DFT results

Calculations on the reaction C-H* + RuO4 → C-(RuO4·H)* on (101) face of α-cristobalite (SiO2) bearing 4.9 OCH3 groups per square nanometer (1.63 nm² supercell) with r2SCAN+rVV10 yield a H–O separation at the saddle point for the bond that forms of 1.17 Å, an O–C separation at the saddle point for the bond that forms of 2.46 Å, a d_TS(C–H) of the bond cleaved in the reaction of 1.40 Å, a lower bound for the imaginary normal-mode frequency of the first-order saddle point of 786 cm⁻¹ and a ZPE(TS) − ZPE(separated reactants) of -0.10 eV.
With r2SCAN+rVV10, we obtain for the reaction O-H* + Hf(OiPr)4 → O-Hf(OiPr)3* + iPrOH (Hf(OiPr)4 = tetraisopropoxohafnium) on amorphous HfO2 surface bearing 6.7 OH groups per nm² (2.39 nm² supercell) (remark: one patch of a glass that a learned potential made) a H–O separation at the saddle point for the bond that forms of 1.17 Å, a Hf–O separation at the saddle point for the bond that forms of 2.12 Å, a d_TS(O–H) of the bond cleaved in the reaction of 1.26 Å, a d_TS(Hf–O) of the bond cleaved in the reaction of 2.18 Å, a lower bound for the imaginary normal-mode frequency of the first-order saddle point of 829 cm⁻¹ and a ZPE(TS) − ZPE(separated reactants) of 0.02 eV.